compound & space group & system & method & remark & surface energy relative to the bulk and H2 molecules [J/m²] \\
\hline
(112̄0) Ge₂Si₃Sn surface & P3m1 & H-terminated 6.0 Å slab & PBEsol & - & 0.194 \\
(0001) hexagonal-diamond germanium surface & P6₃/mmc & H-terminated 13.2 Å slab & SevenNet-0 (machine-learned potential) & - & 0.052 \\
(110) zinc-blende Sn₀.₅Ge₀.₅ surface & - & H-terminated 8.6 Å slab & PBEsol & - & 0.404 \\
SnSiGe2 & I-42d & (110) surface, 8.3 Å film, hydrogen-capped & PBEsol & doubtful: it includes the strain energy of another functional's geometry & 0.358 \\
(110) BC8 silicon surface & - & H-terminated 7.1 Å slab & RPBE & doubtful: it includes the strain energy of another functional's geometry & 0.130 \\
(001) ordered Ge₀.₂₅Si₀.₇₅ surface & P2/m & H-terminated 13.4 Å slab & MACE-MPA-0 (machine-learned potential) & - & 0.114 \\
zinc-blende SiGe & F-43m & (110) surface, 15.8 Å film, hydrogen-capped & PET-OMat-S (machine-learned potential) & - & 0.160 \\
(101̄0) 4H-silicon carbide surface & - & H-terminated 8.0 Å slab & r²SCAN & - & -0.012 \\
lonsdaleite (carbon) & - & (101̄0) face, H-terminated 17.4 Å slab & PBE & - & -0.733 \\
SnSi & Pmma & (100) surface, 6.4 Å film, hydrogen-capped & PBE & - & 0.244 \\
(112̄0) ordered Sn₀.₂₅Ge₀.₇₅ surface & R3m & H-terminated 8.3 Å slab & PBE & doubtful: it includes the strain energy of another functional's geometry & 0.351 \\
(112̄0) ordered Sn₀.₂₅Si₀.₇₅ surface & R3m & H-terminated 6.1 Å slab & PET-OMat-S (machine-learned potential) & - & 0.047 \\
(112̄0) ordered Sn₀.₅Ge₀.₂₅Si₀.₂₅ surface & P3m1 & H-terminated 4.2 Å slab & r²SCAN & - & 0.185 \\
(100) GeSi₃Sn₂ surface & Imm2 & H-terminated 6.2 Å slab & PET-OMat-S (machine-learned potential) & - & 0.163 \\
(112̄0) Ge₃Si₂Sn surface & P3m1 & H-terminated 4.1 Å slab & MACE-MPA-0 (machine-learned potential) & - & 0.165 \\
GeSi2 & C2/m & (001) surface, 13.5 Å film, hydrogen-capped & MACE-MPA-0 (machine-learned potential) & - & 0.224 \\
(112̄0) Si₂Sn surface & P3m1 & H-terminated 6.2 Å slab & r²SCAN+rVV10 & - & 0.259 \\